Computed values

With transition-state theory with Eckart tunneling on r2SCAN-D4//ωB97X-D3(BJ), we obtain for the gas-phase reaction Ru(acac)2(CO) + cyclo[NHSiH2NHSiH2] → RuH(cyclo[NSiH2NHSiH2])(acac)2(CO) (second reactant: a molecular model of a silazane ring of two Si; surface modeled: silicon nitride; acac: acetylacetonate) (remark: not checked against measurements; the pair has a much lower bound form, so the molecule may stay on the site instead; a structure keeps a stray imaginary mode) a log10 k at 100 °C (high-pressure limit, k in cm³ molecule⁻¹ s⁻¹) of -37.6, a log10 k at 200 °C (high-pressure limit, k in cm³ molecule⁻¹ s⁻¹) of -32.9, a log10 k at 300 °C (high-pressure limit, k in cm³ molecule⁻¹ s⁻¹) of -29.9 and a log10 k at 400 °C (high-pressure limit, k in cm³ molecule⁻¹ s⁻¹) of -27.7.
With transition-state theory with Eckart tunneling on PBE0-D3(BJ)//ωB97X-D3(BJ), we obtain for the gas-phase silylation Al(CH3)2Cl + Si2Cl6 → Al(SiCl3)(CH3)Cl + SiCl3CH3 (remark: not checked against measurements) a log10 k at 100 °C (high-pressure limit, k in cm³ molecule⁻¹ s⁻¹) of -30.1, a log10 k at 200 °C (high-pressure limit, k in cm³ molecule⁻¹ s⁻¹) of -27.2, a log10 k at 300 °C (high-pressure limit, k in cm³ molecule⁻¹ s⁻¹) of -25.2 and a log10 k at 400 °C (high-pressure limit, k in cm³ molecule⁻¹ s⁻¹) of -23.8.
Calculations on the gas-phase ligand exchange SiBr4 + SiH2Cl2 → SiHBr3 + SiHBrCl2 with transition-state theory with Eckart tunneling on r2SCAN-D4//ωB97X-D3(BJ) (remark: not checked against measurements) yield a log10 k at 100 °C (high-pressure limit, k in cm³ molecule⁻¹ s⁻¹) of -38.5, a log10 k at 200 °C (high-pressure limit, k in cm³ molecule⁻¹ s⁻¹) of -33.5, a log10 k at 300 °C (high-pressure limit, k in cm³ molecule⁻¹ s⁻¹) of -30.2 and a log10 k at 400 °C (high-pressure limit, k in cm³ molecule⁻¹ s⁻¹) of -27.9.
Calculations on the gas-phase oxidative addition MoHCp(CO)2 + H2O → MoH2Cp(OH)(CO)2 with transition-state theory with Eckart tunneling on r2SCAN-D4//ωB97X-D3(BJ) (remark: the same calculation in ωB97M-V missed its lab check on rates; may be far slower at low pressure) yield a log10 k at 100 °C (high-pressure limit, k in cm³ molecule⁻¹ s⁻¹) of -15.3, a log10 k at 200 °C (high-pressure limit, k in cm³ molecule⁻¹ s⁻¹) of -14.9, a log10 k at 300 °C (high-pressure limit, k in cm³ molecule⁻¹ s⁻¹) of -14.7 and a log10 k at 400 °C (high-pressure limit, k in cm³ molecule⁻¹ s⁻¹) of -14.4.
Calculations on the gas-phase protolysis AlH(CH3CH(CH3)O)(CH3) + H2 → AlH2(CH3CH(CH3)O) + CH4 with transition-state theory with Eckart tunneling on CCSD(T)//ωB97X-D3(BJ) (remark: the same calculation in ωB97M-V missed its lab check on rates) yield a log10 k at 100 °C (high-pressure limit, k in cm³ molecule⁻¹ s⁻¹) of -31.0, a log10 k at 200 °C (high-pressure limit, k in cm³ molecule⁻¹ s⁻¹) of -27.1, a log10 k at 300 °C (high-pressure limit, k in cm³ molecule⁻¹ s⁻¹) of -24.5 and a log10 k at 400 °C (high-pressure limit, k in cm³ molecule⁻¹ s⁻¹) of -22.6.
Calculations on the gas-phase abstraction SnCl4 + GeH3 → SnCl3 + GeH3Cl with transition-state theory with Eckart tunneling on CCSD(T)//ωB97X-D3(BJ) (remark: this method's rates of abstraction were about tenfold off measurements; its basis overbinds saddles with such heavy atoms, so the barrier is probably too low) yield a log10 k at 100 °C (high-pressure limit, k in cm³ molecule⁻¹ s⁻¹) of -14.7, a log10 k at 200 °C (high-pressure limit, k in cm³ molecule⁻¹ s⁻¹) of -14.1, a log10 k at 300 °C (high-pressure limit, k in cm³ molecule⁻¹ s⁻¹) of -13.8 and a log10 k at 400 °C (high-pressure limit, k in cm³ molecule⁻¹ s⁻¹) of -13.5.
With transition-state theory with Eckart tunneling on PBE0-D3(BJ)//ωB97X-D3(BJ), we obtain for the gas-phase ligand exchange Ru(dmpd)2 + AlCl3 → Ru(dmpd)Cl + Al(dmpd)Cl2 (dmpd: 2,4-dimethylpentadienyl) (remark: not checked against measurements; in ωB97M-V at 300 °C it's limited by the products' separation, so only an upper bound; overstated, as the saddle lies below the reactants) a log10 k at 100 °C (high-pressure limit, k in cm³ molecule⁻¹ s⁻¹) of -24.1, a log10 k at 200 °C (high-pressure limit, k in cm³ molecule⁻¹ s⁻¹) of -20.5, a log10 k at 300 °C (high-pressure limit, k in cm³ molecule⁻¹ s⁻¹) of -18.2 and a log10 k at 400 °C (high-pressure limit, k in cm³ molecule⁻¹ s⁻¹) of -16.6.
With transition-state theory with Eckart tunneling on ωB97M-V//ωB97X-D3(BJ), we obtain for the protonolysis reaction MoO$_{2}$Br$_{2}$(g) + CH$_{3}$SH(g) → MoO$_{2}$(CH$_{3}$S)Br(g) + HBr(g) (remark: this method missed its lab check on rates) a log10 k at 100 °C (high-pressure limit, k in cm³ molecule⁻¹ s⁻¹) of -23.6, a log10 k at 200 °C (high-pressure limit, k in cm³ molecule⁻¹ s⁻¹) of -21.7, a log10 k at 300 °C (high-pressure limit, k in cm³ molecule⁻¹ s⁻¹) of -20.4 and a log10 k at 400 °C (high-pressure limit, k in cm³ molecule⁻¹ s⁻¹) of -19.5.
With transition-state theory with Eckart tunneling on r2SCAN-D4//ωB97X-D3(BJ), we obtain for the homogeneous gas-phase step Cu(2,4-pentanedionate)2 + Cl ⟶ Cu(CH$_{3}$C(O)CHC(CH$_{2}$)O)(2,4-pentanedionate) + HCl (acac: acetylacetonate) (remark: not checked against measurements) a log10 k at 100 °C (high-pressure limit, k in cm³ molecule⁻¹ s⁻¹) of -9.4, a log10 k at 200 °C (high-pressure limit, k in cm³ molecule⁻¹ s⁻¹) of -9.4, a log10 k at 300 °C (high-pressure limit, k in cm³ molecule⁻¹ s⁻¹) of -9.3 and a log10 k at 400 °C (high-pressure limit, k in cm³ molecule⁻¹ s⁻¹) of -9.3.
With transition-state theory with Eckart tunneling on CCSD(T)//ωB97X-D3(BJ), we obtain for the gas-phase insertion RhH(CO)4 + SiCl2 → Rh(SiHCl2)(CO)4 (remark: the same calculation in ωB97M-V missed its lab check on rates; may be far slower at low pressure; its basis overbinds saddles with such heavy atoms, so the barrier is probably too low) a log10 k at 100 °C (high-pressure limit, k in cm³ molecule⁻¹ s⁻¹) of -24.4, a log10 k at 200 °C (high-pressure limit, k in cm³ molecule⁻¹ s⁻¹) of -22.4, a log10 k at 300 °C (high-pressure limit, k in cm³ molecule⁻¹ s⁻¹) of -21.1 and a log10 k at 400 °C (high-pressure limit, k in cm³ molecule⁻¹ s⁻¹) of -20.1.
Calculations on the protonolysis channel of the gas-phase RuCl₄ + (CH₃)₃CNH₂ reaction leading to Ru((CH₃)₃CNH)Cl₃ + HCl with transition-state theory with Eckart tunneling on ωB97M-V//ωB97X-D3(BJ) (remark: this method missed its lab check on rates; a ground state's spin is unsure) yield a log10 k at 100 °C (high-pressure limit, k in cm³ molecule⁻¹ s⁻¹) of -18.9, a log10 k at 200 °C (high-pressure limit, k in cm³ molecule⁻¹ s⁻¹) of -18.1, a log10 k at 300 °C (high-pressure limit, k in cm³ molecule⁻¹ s⁻¹) of -17.5 and a log10 k at 400 °C (high-pressure limit, k in cm³ molecule⁻¹ s⁻¹) of -17.1.
Calculations on the gas-phase protolysis MnCp2 + CH3CH2OH → Mn(CH3CH2O)Cp + CpH with transition-state theory with Eckart tunneling on r2SCAN-D4//ωB97X-D3(BJ) (remark: the same calculation in ωB97M-V missed its lab check on rates; a ground state's spin is unsure) yield a log10 k at 100 °C (high-pressure limit, k in cm³ molecule⁻¹ s⁻¹) of -15.7, a log10 k at 200 °C (high-pressure limit, k in cm³ molecule⁻¹ s⁻¹) of -15.5, a log10 k at 300 °C (high-pressure limit, k in cm³ molecule⁻¹ s⁻¹) of -15.4 and a log10 k at 400 °C (high-pressure limit, k in cm³ molecule⁻¹ s⁻¹) of -15.2.
Calculations on the silylation channel of the gas-phase HfI$_{4}$ + SiH$_{2}$Cl$_{2}$ reaction leading to Hf(SiHCl$_{2}$)I$_{3}$ + HI with transition-state theory with Eckart tunneling on PBE0-D3(BJ)//ωB97X-D3(BJ) (remark: not checked against measurements) yield a log10 k at 100 °C (high-pressure limit, k in cm³ molecule⁻¹ s⁻¹) of -36.9, a log10 k at 200 °C (high-pressure limit, k in cm³ molecule⁻¹ s⁻¹) of -32.1, a log10 k at 300 °C (high-pressure limit, k in cm³ molecule⁻¹ s⁻¹) of -29.0 and a log10 k at 400 °C (high-pressure limit, k in cm³ molecule⁻¹ s⁻¹) of -26.7.
With transition-state theory with Eckart tunneling on PW6B95-D3(BJ)//ωB97X-D3(BJ), we obtain for the gas-phase protolysis Ni(CH2CHCH2)Cp + CH3C(O)OH → Ni(CH2CHCH2)(CH3C(O)O) + CpH (remark: the same calculation in ωB97M-V missed its lab check on rates; part of the path wasn't followed, so the barrier may be higher) a log10 k at 100 °C (high-pressure limit, k in cm³ molecule⁻¹ s⁻¹) of -24.3, a log10 k at 200 °C (high-pressure limit, k in cm³ molecule⁻¹ s⁻¹) of -22.5, a log10 k at 300 °C (high-pressure limit, k in cm³ molecule⁻¹ s⁻¹) of -21.2 and a log10 k at 400 °C (high-pressure limit, k in cm³ molecule⁻¹ s⁻¹) of -20.3.
Calculations on the protonolysis channel of the gas-phase MoBr₄ + (CH₃)₂NNH₂ reaction leading to Mo(CH₃N(CH₃)NH)Br₃ + HBr with transition-state theory with Eckart tunneling on PW6B95-D3(BJ)//ωB97X-D3(BJ) (remark: the same calculation in ωB97M-V missed its lab check on rates; overstated, as the saddle lies below the reactants) yield a log10 k at 100 °C (high-pressure limit, k in cm³ molecule⁻¹ s⁻¹) of -14.0, a log10 k at 200 °C (high-pressure limit, k in cm³ molecule⁻¹ s⁻¹) of -14.2, a log10 k at 300 °C (high-pressure limit, k in cm³ molecule⁻¹ s⁻¹) of -14.2 and a log10 k at 400 °C (high-pressure limit, k in cm³ molecule⁻¹ s⁻¹) of -14.2.
With transition-state theory with Eckart tunneling on r2SCAN-D4//ωB97X-D3(BJ), we obtain for the gas-phase Ir(acac)(cod) + SiH$_{2}$Cl$_{2}$ oxidative addition yielding Ir(SiH$_{2}$Cl)(acac)(cod)Cl (acac: acetylacetonate, cod: 1,5-cyclooctadiene) (remark: the same calculation in ωB97M-V missed its lab check on rates; may be far slower at low pressure) a log10 k at 100 °C (high-pressure limit, k in cm³ molecule⁻¹ s⁻¹) of -20.8, a log10 k at 200 °C (high-pressure limit, k in cm³ molecule⁻¹ s⁻¹) of -19.8, a log10 k at 300 °C (high-pressure limit, k in cm³ molecule⁻¹ s⁻¹) of -19.1 and a log10 k at 400 °C (high-pressure limit, k in cm³ molecule⁻¹ s⁻¹) of -18.6.
With transition-state theory with Eckart tunneling on PBE0-D3(BJ)//ωB97X-D3(BJ), we obtain for the insertion channel of the gas-phase GeH$_{2}$ + GeCl$_{4}$ reaction leading to GeH$_{2}$ClGeCl$_{3}$ (remark: the same calculation in ωB97M-V missed its lab check on rates; overstated, as the saddle lies below the reactants; may be far slower at low pressure) a log10 k at 100 °C (high-pressure limit, k in cm³ molecule⁻¹ s⁻¹) of -11.2, a log10 k at 200 °C (high-pressure limit, k in cm³ molecule⁻¹ s⁻¹) of -11.7, a log10 k at 300 °C (high-pressure limit, k in cm³ molecule⁻¹ s⁻¹) of -12.0 and a log10 k at 400 °C (high-pressure limit, k in cm³ molecule⁻¹ s⁻¹) of -12.2.
Calculations on the gas-phase abstraction Cu(P(CH3)3)(acac) + OH → Cu(CH3C(O)CHC(CH2)O)(P(CH3)3) + H2O (acac: acetylacetonate) with transition-state theory with Eckart tunneling on PW6B95-D3(BJ)//ωB97X-D3(BJ) (remark: not checked against measurements) yield a log10 k at 100 °C (high-pressure limit, k in cm³ molecule⁻¹ s⁻¹) of -11.2, a log10 k at 200 °C (high-pressure limit, k in cm³ molecule⁻¹ s⁻¹) of -11.6, a log10 k at 300 °C (high-pressure limit, k in cm³ molecule⁻¹ s⁻¹) of -11.8 and a log10 k at 400 °C (high-pressure limit, k in cm³ molecule⁻¹ s⁻¹) of -12.0.
With transition-state theory with Eckart tunneling on ωB97M-V//ωB97X-D3(BJ), we obtain for the protonolysis channel of the gas-phase IrCl₃ + (CH₃)₃CNH₂ reaction leading to Ir((CH₃)₃CNH)Cl₂ + HCl (remark: this method missed its lab check on rates; needs a change of spin, so may be far slower; overstated, as the saddle lies below the reactants; the pair may be trapped as a complex; strong spin-orbit coupling is left out) a log10 of the high-pressure rate constant k$_{∞}$ (cm³ molecule⁻¹ s⁻¹) on the triplet potential energy surface at T = 100 °C of -13.2, a log10 of the high-pressure rate constant k$_{∞}$ (cm³ molecule⁻¹ s⁻¹) on the triplet potential energy surface at T = 200 °C of -13.6, a log10 of the high-pressure rate constant k$_{∞}$ (cm³ molecule⁻¹ s⁻¹) on the triplet potential energy surface at T = 300 °C of -13.9 and a log10 of the high-pressure rate constant k$_{∞}$ (cm³ molecule⁻¹ s⁻¹) on the triplet potential energy surface at T = 400 °C of -14.0.
Calculations on the protolytic elimination of HF from AlCl₂F + HCl to form AlCl₃ in the gas phase with transition-state theory with Eckart tunneling on r2SCAN-D4//ωB97X-D3(BJ) (remark: the same calculation in ωB97M-V missed its lab check on rates; overstated, as the saddle lies below the reactants) yield a log10 k at 100 °C (high-pressure limit, k in cm³ molecule⁻¹ s⁻¹) of -13.6, a log10 k at 200 °C (high-pressure limit, k in cm³ molecule⁻¹ s⁻¹) of -12.7, a log10 k at 300 °C (high-pressure limit, k in cm³ molecule⁻¹ s⁻¹) of -12.2 and a log10 k at 400 °C (high-pressure limit, k in cm³ molecule⁻¹ s⁻¹) of -11.9.
With transition-state theory with Eckart tunneling on PBE0-D3(BJ)//ωB97X-D3(BJ), we obtain for the protonolysis reaction Ga(CH$_{3}$)$_{2}$(NH$_{2}$)(g) + NH$_{3}$(g) → Ga(CH$_{3}$)(NH$_{2}$)$_{2}$(g) + CH$_{4}$(g) (remark: the same calculation in ωB97M-V missed its lab check on rates) a log10 k at 100 °C (high-pressure limit, k in cm³ molecule⁻¹ s⁻¹) of -24.1, a log10 k at 200 °C (high-pressure limit, k in cm³ molecule⁻¹ s⁻¹) of -22.0, a log10 k at 300 °C (high-pressure limit, k in cm³ molecule⁻¹ s⁻¹) of -20.4 and a log10 k at 400 °C (high-pressure limit, k in cm³ molecule⁻¹ s⁻¹) of -19.2.
With transition-state theory with Eckart tunneling on PBE0-D3(BJ)//ωB97X-D3(BJ), we obtain for the gas-phase protolysis WH(NH2)Cp2 + NH3 → W(NH2)2Cp2 + H2 (remark: the same calculation in ωB97M-V missed its lab check on rates) a log10 k at 100 °C (high-pressure limit, k in cm³ molecule⁻¹ s⁻¹) of -37.3, a log10 k at 200 °C (high-pressure limit, k in cm³ molecule⁻¹ s⁻¹) of -32.3, a log10 k at 300 °C (high-pressure limit, k in cm³ molecule⁻¹ s⁻¹) of -29.0 and a log10 k at 400 °C (high-pressure limit, k in cm³ molecule⁻¹ s⁻¹) of -26.6.
With transition-state theory with Eckart tunneling on ωB97M-V//ωB97X-D3(BJ), we obtain for Rh(CH$_{2}$CHCH$_{2}$)(CO)$_{2}$ + H$_{2}$S → RhH(CH$_{2}$CHCH$_{2}$)(SH)(CO)$_{2}$ (gas phase, oxidative addition) (remark: this method missed its lab check on rates; may be far slower at low pressure) a log10 k at 100 °C (high-pressure limit, k in cm³ molecule⁻¹ s⁻¹) of -22.8, a log10 k at 200 °C (high-pressure limit, k in cm³ molecule⁻¹ s⁻¹) of -20.9, a log10 k at 300 °C (high-pressure limit, k in cm³ molecule⁻¹ s⁻¹) of -19.6 and a log10 k at 400 °C (high-pressure limit, k in cm³ molecule⁻¹ s⁻¹) of -18.6.
With transition-state theory with Eckart tunneling on PW6B95-D3(BJ)//ωB97X-D3(BJ), we obtain for the protonolysis reaction WO(CH$_{3}$O)$_{2}$Cl$_{2}$(g) + CH$_{3}$OH(g) → WO(CH$_{3}$O)$_{3}$Cl(g) + HCl(g) (remark: the same calculation in ωB97M-V missed its lab check on rates; overstated, as the saddle lies below the reactants) a log10 k at 100 °C (high-pressure limit, k in cm³ molecule⁻¹ s⁻¹) of -14.3, a log10 k at 200 °C (high-pressure limit, k in cm³ molecule⁻¹ s⁻¹) of -14.3, a log10 k at 300 °C (high-pressure limit, k in cm³ molecule⁻¹ s⁻¹) of -14.3 and a log10 k at 400 °C (high-pressure limit, k in cm³ molecule⁻¹ s⁻¹) of -14.3.
With transition-state theory with Eckart tunneling on ωB97M-V//ωB97X-D3(BJ), we obtain for the protonolysis reaction Pt(NH$_{2}$)$_{3}$F$_{3}$(g) + NH$_{3}$(g) → Pt(NH$_{2}$)$_{4}$F$_{2}$(g) + HF(g) (remark: this method missed its lab check on rates; spin-contaminated; part of the path wasn't followed, so the barrier may be higher) a log10 k at 100 °C (high-pressure limit, k in cm³ molecule⁻¹ s⁻¹) of -23.5, a log10 k at 200 °C (high-pressure limit, k in cm³ molecule⁻¹ s⁻¹) of -21.7, a log10 k at 300 °C (high-pressure limit, k in cm³ molecule⁻¹ s⁻¹) of -20.5 and a log10 k at 400 °C (high-pressure limit, k in cm³ molecule⁻¹ s⁻¹) of -19.6.
With transition-state theory with Eckart tunneling on ωB97M-V//ωB97X-D3(BJ), we obtain for the vapor-phase conversion of RhCl₃ into RhHBrCl₃ via HBr oxidative addition (remark: this method missed its lab check on rates; a ground state's spin is unsure; needs a change of spin, so may be far slower; may be far slower at low pressure; a path in another spin may be far faster) a log10 of the high-pressure rate constant k$_{∞}$ (cm³ molecule⁻¹ s⁻¹) on the triplet potential energy surface at T = 100 °C of -24.0, a log10 of the high-pressure rate constant k$_{∞}$ (cm³ molecule⁻¹ s⁻¹) on the triplet potential energy surface at T = 200 °C of -21.5, a log10 of the high-pressure rate constant k$_{∞}$ (cm³ molecule⁻¹ s⁻¹) on the triplet potential energy surface at T = 300 °C of -19.9 and a log10 of the high-pressure rate constant k$_{∞}$ (cm³ molecule⁻¹ s⁻¹) on the triplet potential energy surface at T = 400 °C of -18.7.
Calculations on the gas-phase ligand exchange SnCl2 + BBr3 → SnBrCl + BBr2Cl with transition-state theory with Eckart tunneling on PBE0-D3(BJ)//ωB97X-D3(BJ) (remark: not checked against measurements; overstated, as the saddle lies below the reactants) yield a log10 k at 100 °C (high-pressure limit, k in cm³ molecule⁻¹ s⁻¹) of -12.8, a log10 k at 200 °C (high-pressure limit, k in cm³ molecule⁻¹ s⁻¹) of -13.3, a log10 k at 300 °C (high-pressure limit, k in cm³ molecule⁻¹ s⁻¹) of -13.6 and a log10 k at 400 °C (high-pressure limit, k in cm³ molecule⁻¹ s⁻¹) of -13.8.
Calculations on the protonolysis reaction SiH$_{3}$N(CH$_{3}$)$_{2}$(g) + PH$_{3}$(g) → PH$_{2}$SiH$_{3}$(g) + HN(CH$_{3}$)$_{2}$(g) with transition-state theory with Eckart tunneling on PW6B95-D3(BJ)//ωB97X-D3(BJ) (remark: the same calculation in ωB97M-V missed its lab check on rates) yield a log10 k at 100 °C (high-pressure limit, k in cm³ molecule⁻¹ s⁻¹) of -32.6, a log10 k at 200 °C (high-pressure limit, k in cm³ molecule⁻¹ s⁻¹) of -28.6, a log10 k at 300 °C (high-pressure limit, k in cm³ molecule⁻¹ s⁻¹) of -26.0 and a log10 k at 400 °C (high-pressure limit, k in cm³ molecule⁻¹ s⁻¹) of -24.1.
With transition-state theory with Eckart tunneling on PW6B95-D3(BJ)//ωB97X-D3(BJ), we obtain for the gas-phase protolysis Si(CH3)3(N(CH3)2) + CH3CH2OH → Si(CH3)2(N(CH3)2)(OCH2CH3) + CH4 (remark: the same calculation in ωB97M-V missed its lab check on rates) a log10 k at 100 °C (high-pressure limit, k in cm³ molecule⁻¹ s⁻¹) of -40.3, a log10 k at 200 °C (high-pressure limit, k in cm³ molecule⁻¹ s⁻¹) of -35.2, a log10 k at 300 °C (high-pressure limit, k in cm³ molecule⁻¹ s⁻¹) of -31.8 and a log10 k at 400 °C (high-pressure limit, k in cm³ molecule⁻¹ s⁻¹) of -29.3.
Calculations on the protonolysis reaction WH$_{2}$(CH$_{3}$)$_{4}$(g) + H$_{2}$(g) → WH$_{3}$(CH$_{3}$)$_{3}$(g) + CH$_{4}$(g) with transition-state theory with Eckart tunneling on PBE0-D3(BJ)//ωB97X-D3(BJ) (remark: the same calculation in ωB97M-V missed its lab check on rates) yield a log10 k at 100 °C (high-pressure limit, k in cm³ molecule⁻¹ s⁻¹) of -19.2, a log10 k at 200 °C (high-pressure limit, k in cm³ molecule⁻¹ s⁻¹) of -17.9, a log10 k at 300 °C (high-pressure limit, k in cm³ molecule⁻¹ s⁻¹) of -16.9 and a log10 k at 400 °C (high-pressure limit, k in cm³ molecule⁻¹ s⁻¹) of -16.3.
With transition-state theory with Eckart tunneling on r2SCAN-D4//ωB97X-D3(BJ), we obtain for the protonolysis reaction WOCl$_{4}$(g) + PH$_{3}$(g) → WO(PH$_{2}$)Cl$_{3}$(g) + HCl(g) (remark: the same calculation in ωB97M-V missed its lab check on rates) a log10 k at 100 °C (high-pressure limit, k in cm³ molecule⁻¹ s⁻¹) of -22.8, a log10 k at 200 °C (high-pressure limit, k in cm³ molecule⁻¹ s⁻¹) of -20.8, a log10 k at 300 °C (high-pressure limit, k in cm³ molecule⁻¹ s⁻¹) of -19.5 and a log10 k at 400 °C (high-pressure limit, k in cm³ molecule⁻¹ s⁻¹) of -18.5.
With transition-state theory with Eckart tunneling on PW6B95-D3(BJ)//ωB97X-D3(BJ), we obtain for Ir(CH$_{2}$CHCH$_{2}$)(CO)$_{3}$ + N$_{2}$H$_{4}$ → Ir(CH$_{2}$CHCH$_{2}$)(NH$_{2}$)$_{2}$(CO)$_{3}$ (gas phase, oxidative addition) (remark: the same calculation in ωB97M-V missed its lab check on rates; may be far slower at low pressure) a log10 k at 100 °C (high-pressure limit, k in cm³ molecule⁻¹ s⁻¹) of -45.6, a log10 k at 200 °C (high-pressure limit, k in cm³ molecule⁻¹ s⁻¹) of -38.6, a log10 k at 300 °C (high-pressure limit, k in cm³ molecule⁻¹ s⁻¹) of -34.0 and a log10 k at 400 °C (high-pressure limit, k in cm³ molecule⁻¹ s⁻¹) of -30.8.